According to rev-vdW-DF2, the reaction Ti(N(CH3)2)2Cl2* → Ti(N(CH3)2)2Cl* + Cl* on Al-terminated γ-TiAl(110) precovered with 5.8 C2H5 per nm² (1.37 nm² cell) (remark: the barrier may be too high, as the path starts above the reactants' lowest state; the surface itself rearranges; the program warned about an electronic state; the layer rearranges into a higher form than its reference, and a lower one may exist; may include a further rebuilding of the surface) has a breaking Ti-Cl bond distance at the TS of 3.35 angstrom, a transition-state imaginary-mode wavenumber with immobile slab atoms, sign dropped of 33 cm⁻¹, a Bader charge on the adsorbate in the transition state (net) of -0.26 e and a ZPVE correction to the forward barrier height of 0.02 eV.